Calculated properties

Crystal & Space group & System & Functional & Substitution energy [eV] \\
\hline
TaSi2 & P3212 & Mn substituting for Ta, 1 in 9 & HSE06 hybrid DFT & 3.31 \\
tetragonal Rh$_2$PdSb & I4/mmm & Ni atom occupying a Rh lattice site, 1 in 16 & DFT (PBEsol) & 0.12 \\